Calculated properties

r2SCAN run on Pt₃Ge(111̄) (space group C2/m), Pt-terminated, with PtGe beneath finished: workfunction = 5.30 eV